Simulation summary

crystal & case & method & remark & result \\
\hline
β-Si$_3$N$_4$(0001) functionalized with NH$_2$ at 6.0/nm² and NH at 6.0/nm² & band of the skeletal bend at Si bonded to C, N and two O (mixed with the skeletal bend at CH bonded to two C; the 3rd highest in wavenumber of 3 such; one mode per cell) at the reacting site after the step N-H* + SiPh(OMe)3 → N-SiPh(OMe)2* + MeOH, 1.5 nm² supercell & r²SCAN+rVV10 & not checked against measurements; the product may have lower forms; less sure, as it couples to atoms that were held & IR band intensity per simulation cell (electric field along the surface normal) 10 km/mol \\
NH2 adsorbed on Rh(111) precovered with 11.9 F per nm² & 1.01 nm² cell & rev-vdW-DF2 & the layer rearranges into a higher form than its reference, and a lower one may exist & shortest adsorbate-to-substrate N–Rh bond distance 1.99 Å; N–H bond length in the adsorbate 1.04 Å \\
first transition state in the aqueous cleavage of the B-O bond of B(OH)F-OSi(OH)3 (a cluster model of borosilicate glass) by HF with HCl & 3 further explicit waters, etchant at 1 mol/L, its parts already together, associative path; at this point: B-F forms and H transfer & ωB97M-V/SMD//B3LYP-D4 & - & B(central)–O(leaving) Wiberg index 0.92; IAO charge on the central B atom 1.02 e; IAO charge q(O) of the leaving atom -0.88 e; bond order (Wiberg) of the nascent B–F bond 0.24 \\
aqueous Y-O scission with HCl as the etching species (YCl$_2$(H$_2$O)-OY(OH)$_2$(H$_2$O) cluster for Y$_2$O$_3$) & with 3 extra waters treated explicitly, 1 mol L⁻¹ preassembled etchant, metal first coordinates the incoming group & LC-ωPBE-D3(BJ)/SMD//B3LYP-D4 & this method missed its lab check; includes the metal's uptake of water; the metal may hold too few waters; forms with a further bridge, which can be much lower, were left out & relative free energy of the pre-cleavage intermediate carrying a new non-aqua ligand on the metal (25 °C, sum of isolated reactants set to zero) -148.7 kJ/mol; ΔG of TS2 vs. separated reactants (Y–O cleavage, 25 °C) -100.1 kJ/mol; ΔG(separated reactants → product complex) at 25 °C -112.2 kJ/mol \\